Ti5C4N (R-3m), O substituting for N, 1 in 4; GGA-PBEsol; D(E) averaged from about 0.4 eV below to about 0.4 eV above EF: 0.255 states/eV per atom
tetragonal strontium palladium antimonide SrPdSb (I4_1md), La_Sr center, 1 of 10 replaced; r2SCAN meta-GGA; substitution energy E_sub: -0.70 eV
orthorhombic potassium mercury aluminum sulfide KHg2AlS4 (I222), (1 0 0) face, d_slab = 12.8 Å; r2SCAN meta-GGA; ionization potential (IP): 6.26 eV
trigonal magnesium niobium oxide Mg3Nb6O11 (P-3m1), Se_Mg center (6-fold site), 1 of 6 replaced; r²SCAN+rVV10; M_tot per cell: 2 μB; largest atomic spin magnetic moment: 0.119 μB
rhombohedral lithium lanthanum iron oxide LiLa2FeO6 (R-3), Y_La center, 1 of 8 replaced; r2SCAN meta-GGA (remark: not the ground state); M_tot per cell: 12 μB; largest atomic spin magnetic moment: 2.459 μB
W2C (Pbcn), Mo substituting for W, 1 in 16; HSE06 hybrid DFT; D(E) averaged from about 0.4 eV below to about 0.4 eV above EF: 0.384 states/eV per atom
cubic intermetallic NbW2Mo (F-43m), Ta_W center (next to 4 Mo and 4 W), 1 of 16 replaced; HSE06 hybrid DFT; substitution energy E_sub: -0.20 eV
orthorhombic intermetallic CaAuBi (Cmc2_1), Cd_Au center, 1 of 8 replaced; r2SCAN meta-GGA; substitution energy E_sub: 0.94 eV
trigonal zirconium rhodium arsenide ZrRhAs (P31m), neutral H_i center, 27-atom host supercell, chemical potentials taken from the elemental phases; GGA-PBEsol; formation enthalpy: 0.45 eV
tetragonal lanthanum platinum aluminum silicide LaPt2AlSi (P4/nmm), neutral Al_Pt center (5-fold site), 40-atom host supercell, chemical potentials taken from the elemental phases; r²SCAN+SOC; formation enthalpy: 1.90 eV
tetragonal intermetallic NbPdGa (I4mm); GGA-PBEsol; D(E) averaged from about 0.2 eV below to about 0.2 eV above EF: 0.390 states/eV per atom; average Fermi velocity: 5.029 10⁵ m/s; shear modulus (VRH average): 76.90 GPa; Young's modulus E in the Hill approximation: 202.9 GPa; elastic tensor component C11: 278.9 GPa; elastic tensor component C12: 124.5 GPa
monoclinic intermetallic La2PdNiCu (P2_1/m), (1 1 0) face, d_slab = 14.1 Å; HSEsol; D(E) averaged from about 0.2 eV below to about 0.2 eV above EF: 0.552 states/eV per atom